AlC2Ta3 in P63/mmc
functional: r²SCAN
∂P_a/∂T at constant strain at 300 K: 4.3 MPa/K
b-axis thermal pressure coefficient at 300 K: 4.3 MPa/K
temperature derivative of thermal pressure in the c direction at 300 K: 3.4 MPa/K

C4FeTb2 in Ibam
functional: r²SCAN
∂P_a/∂T at constant strain at 300 K: 2.6 MPa/K
b-axis thermal pressure coefficient at 300 K: 3.2 MPa/K
temperature derivative of thermal pressure in the c direction at 300 K: 3.5 MPa/K

Zr3O in R-3c
functional: r²SCAN
∂P_a/∂T at constant strain at 300 K: 2.7 MPa/K
b-axis thermal pressure coefficient at 300 K: 2.7 MPa/K
temperature derivative of thermal pressure in the c direction at 300 K: 3.0 MPa/K

orthorhombic perovskite GaO3Y
functional: r²SCAN
∂P_a/∂T at constant strain at 300 K: 4.4 MPa/K
b-axis thermal pressure coefficient at 300 K: 4.9 MPa/K
temperature derivative of thermal pressure in the c direction at 300 K: 5.1 MPa/K

CaFe2O4-type BaGd2O4
functional: r²SCAN
∂P_a/∂T at constant strain at 300 K: 3.4 MPa/K
b-axis thermal pressure coefficient at 300 K: 3.7 MPa/K
temperature derivative of thermal pressure in the c direction at 300 K: 3.3 MPa/K

GaInN2 in I-42d
functional: r²SCAN
∂P_a/∂T at constant strain at 300 K: 1.9 MPa/K
b-axis thermal pressure coefficient at 300 K: 1.9 MPa/K
temperature derivative of thermal pressure in the c direction at 300 K: 1.9 MPa/K

Cu3Sn in P63/mmc
functional: r²SCAN
∂P_a/∂T at constant strain at 300 K: 6.8 MPa/K
b-axis thermal pressure coefficient at 300 K: 6.8 MPa/K
temperature derivative of thermal pressure in the c direction at 300 K: 7.1 MPa/K

shcherbinaite (O5V2)
functional: r2SCAN+rVV10
∂P_a/∂T at constant strain at 300 K: 0.97 MPa/K
b-axis thermal pressure coefficient at 300 K: 1.3 MPa/K
temperature derivative of thermal pressure in the c direction at 300 K: 1.7 MPa/K

Mn2Si2Tb in I4/mmm
functional: r²SCAN
∂P_a/∂T at constant strain at 300 K: 3.1 MPa/K
b-axis thermal pressure coefficient at 300 K: 3.1 MPa/K
temperature derivative of thermal pressure in the c direction at 300 K: 2.8 MPa/K

beta-GaS in P63/mmc
functional: r2SCAN+rVV10
∂P_a/∂T at constant strain at 300 K: 1.3 MPa/K
b-axis thermal pressure coefficient at 300 K: 1.3 MPa/K
temperature derivative of thermal pressure in the c direction at 300 K: 0.55 MPa/K

delafossite LaCuO2 in R-3m
functional: r²SCAN
∂P_a/∂T at constant strain at 300 K: 1.1 MPa/K
b-axis thermal pressure coefficient at 300 K: 1.1 MPa/K
temperature derivative of thermal pressure in the c direction at 300 K: 1.3 MPa/K

AgInS2 in R-3m
functional: r²SCAN
∂P_a/∂T at constant strain at 300 K: 4.4 MPa/K
b-axis thermal pressure coefficient at 300 K: 4.4 MPa/K
temperature derivative of thermal pressure in the c direction at 300 K: 5.1 MPa/K

hexagonal NNi3
functional: r²SCAN
∂P_a/∂T at constant strain at 300 K: 6.2 MPa/K
b-axis thermal pressure coefficient at 300 K: 6.2 MPa/K
temperature derivative of thermal pressure in the c direction at 300 K: 6.3 MPa/K

Mg3O4Zn in P4/mmm
functional: r²SCAN
∂P_a/∂T at constant strain at 300 K: 5.6 MPa/K
b-axis thermal pressure coefficient at 300 K: 5.6 MPa/K
temperature derivative of thermal pressure in the c direction at 300 K: 5.6 MPa/K

WTe2 in Pmn21
functional: r2SCAN+rVV10
∂P_a/∂T at constant strain at 300 K: 1.6 MPa/K
b-axis thermal pressure coefficient at 300 K: 1.7 MPa/K
temperature derivative of thermal pressure in the c direction at 300 K: 0.40 MPa/K

Ge3Hf5 in P63/mcm
functional: r²SCAN
∂P_a/∂T at constant strain at 300 K: 2.8 MPa/K
b-axis thermal pressure coefficient at 300 K: 2.8 MPa/K
temperature derivative of thermal pressure in the c direction at 300 K: 4.0 MPa/K

SeTeZn2 in P-4m2
functional: r2SCAN+rVV10
∂P_a/∂T at constant strain at 300 K: 1.4 MPa/K
b-axis thermal pressure coefficient at 300 K: 1.4 MPa/K
temperature derivative of thermal pressure in the c direction at 300 K: 1.4 MPa/K

Al5Co2 in P63/mmc
functional: r²SCAN
∂P_a/∂T at constant strain at 300 K: 3.6 MPa/K
b-axis thermal pressure coefficient at 300 K: 3.6 MPa/K
temperature derivative of thermal pressure in the c direction at 300 K: 4.4 MPa/K

beta-MoGe2 in I4/mmm
functional: r²SCAN
∂P_a/∂T at constant strain at 300 K: 4.5 MPa/K
b-axis thermal pressure coefficient at 300 K: 4.5 MPa/K
temperature derivative of thermal pressure in the c direction at 300 K: 5.6 MPa/K

CW2 in P-31m
functional: r²SCAN
∂P_a/∂T at constant strain at 300 K: 5.7 MPa/K
b-axis thermal pressure coefficient at 300 K: 5.7 MPa/K
temperature derivative of thermal pressure in the c direction at 300 K: 5.8 MPa/K

nevskite (BiSe)
functional: r2SCAN+rVV10
∂P_a/∂T at constant strain at 300 K: 1.7 MPa/K
b-axis thermal pressure coefficient at 300 K: 1.7 MPa/K
temperature derivative of thermal pressure in the c direction at 300 K: 1.3 MPa/K

WC-type BRu
functional: r²SCAN
∂P_a/∂T at constant strain at 300 K: 4.8 MPa/K
b-axis thermal pressure coefficient at 300 K: 4.8 MPa/K
temperature derivative of thermal pressure in the c direction at 300 K: 5.5 MPa/K

Ge3SiO8 in P3221
functional: r²SCAN
∂P_a/∂T at constant strain at 300 K: 1.0 MPa/K
b-axis thermal pressure coefficient at 300 K: 1.0 MPa/K
temperature derivative of thermal pressure in the c direction at 300 K: 0.64 MPa/K

Ba5Bi3 in P63/mcm
functional: r2SCAN+rVV10
∂P_a/∂T at constant strain at 300 K: 1.3 MPa/K
b-axis thermal pressure coefficient at 300 K: 1.3 MPa/K
temperature derivative of thermal pressure in the c direction at 300 K: 1.5 MPa/K

O6RhScSr3 in R-3c
functional: r²SCAN
∂P_a/∂T at constant strain at 300 K: 4.1 MPa/K
b-axis thermal pressure coefficient at 300 K: 4.1 MPa/K
temperature derivative of thermal pressure in the c direction at 300 K: 3.5 MPa/K

In2TiO5 in Pnma
functional: r²SCAN
∂P_a/∂T at constant strain at 300 K: 3.1 MPa/K
b-axis thermal pressure coefficient at 300 K: 3.6 MPa/K
temperature derivative of thermal pressure in the c direction at 300 K: 3.6 MPa/K

As4HgMgSi2 in I-4
functional: r²SCAN
∂P_a/∂T at constant strain at 300 K: 1.3 MPa/K
b-axis thermal pressure coefficient at 300 K: 1.3 MPa/K
temperature derivative of thermal pressure in the c direction at 300 K: 0.94 MPa/K

1T-S2Ti
functional: r2SCAN+rVV10
∂P_a/∂T at constant strain at 300 K: 3.4 MPa/K
b-axis thermal pressure coefficient at 300 K: 3.4 MPa/K
temperature derivative of thermal pressure in the c direction at 300 K: 1.4 MPa/K

AlCCr2 in R3m
functional: r²SCAN
∂P_a/∂T at constant strain at 300 K: 4.4 MPa/K
b-axis thermal pressure coefficient at 300 K: 4.4 MPa/K
temperature derivative of thermal pressure in the c direction at 300 K: 4.5 MPa/K

LaNiO3 in R-3c
functional: r2SCAN+U
∂P_a/∂T at constant strain at 300 K: 4.3 MPa/K
b-axis thermal pressure coefficient at 300 K: 4.3 MPa/K
temperature derivative of thermal pressure in the c direction at 300 K: 7.2 MPa/K

tetragonal BaO2 in I4/mmm
functional: r²SCAN
∂P_a/∂T at constant strain at 300 K: 6.6 MPa/K
b-axis thermal pressure coefficient at 300 K: 6.6 MPa/K
temperature derivative of thermal pressure in the c direction at 300 K: 3.3 MPa/K

Sr3YRhO6 in R-3c
functional: r²SCAN
∂P_a/∂T at constant strain at 300 K: 3.9 MPa/K
b-axis thermal pressure coefficient at 300 K: 3.9 MPa/K
temperature derivative of thermal pressure in the c direction at 300 K: 3.6 MPa/K